DFT results

HSE06 run on orthorhombic In1 O1 Ti3 (Cmcm) finished: DOS near E_F (about ±0.4 eV) = 0.405 states/eV per atom
PBEsol run on δ3-MoN, point defect Fe_Mo (site 1 of 2), 1/16 substitution finished: DOS near E_F (about ±0.4 eV) = 0.432 states/eV per atom, spin polarization near E_F = 0.05 %, net spin magnetic moment per cell = 1.562 μ_B, highest spin magnetic moment among all atomic sites = 1.901 μ_B
HSEsol+SOC run on monoclinic Mo3 Re2 S10 (Cm), point defect V_Mo^{0} (site 1 of 3), supercell size: 30 atoms (remark: doubtful: the average over energy may be far from the value at the Fermi level itself, and can even change the other way) finished: DOS near E_F (about ±0.4 eV) = 0.159 states/eV per atom
HISS run on Al1 Ca2 Si1, (010)-oriented film, film thickness ~11 Å, plane indexed on the ordered lattice finished: theoretical electronic band gap = 0.0 eV
PBEsol run on rhombohedral Ba1 Ca1 (R-3m), point defect Y_Ca, 1/16 substitution finished: DOS near E_F (about ±0.4 eV) = 1.497 states/eV per atom
vdW-DF-cx run on orthorhombic Ag1 Pd1 Sc1(001) (Cmcm), t_film = 10.7 Å finished: DOS near E_F (about ±0.2 eV) = 0.630 states/eV per atom
PBEsol+DMFT run on monoclinic Cl3 K1 Tc1 (Cc), point defect S_Cl (site 1 of 6), 1/24 substitution finished: highest long-lived on-site d-electron moment in the paramagnetic (PM) phase = 0.548 μ_B, largest unscreened (instantaneous) d-shell local moment = 1.753 μ_B
WC run on orthorhombic K1 Na1 Pd1 Se2(110) (Cmc21), t_film = 10.7 Å finished: ionization potential (IP) = 3.5 eV
HSE06 run on tetragonal Ag2 Pd5 Sc1(100) (I4/mmm), t_film = 4.0 Å finished: theoretical electronic band gap = 0.0 eV
AM05 run on monoclinic Al2 Cs2 P2 S1 (C2/m), point defect P_S^{0}, supercell size: 35 atoms finished: theoretical energy separation between the highest filled and lowest empty states = 0.324 eV
PBEsol run on orthorhombic As1 Ba1 Pt3(100) (Cmcm), t_film = 12.7 Å finished: DOS near E_F (about ±0.2 eV) = 0.398 states/eV per atom
BLYP run on orthorhombic Al1 Cr5(100) (Cmmm), t_film = 8.2 Å (remark: doubtful) finished: work function φ = 4.1 eV
PBEsol run on Ag2ZnF5 (Cc) finished: unit-cell parameter a = 11.82 angstrom, cell parameter along the b axis = 5.459 angstrom, c-axis length = 7.493 angstrom
MS-B86bl run on trigonal Al3 Ge2 Nb1 O14 Sr3 (P321) finished: formation energy per atom = -2.6 eV/atom
SevenNet-0 (machine-learned potential) run on hexagonal Ge1 Hf2 Mn3(10-10) (P63/mmc), t_film = 4.3 Å finished: E_surf = 2.2 J/m^2
HISS run on inverse Heusler Fe2CoSi (F-43m) finished: DOS near E_F (about ±0.4 eV) = 0.589 states/eV per atom, spin polarization near E_F = -58.72 %, highest spin magnetic moment among all atomic sites = 3.060 μ_B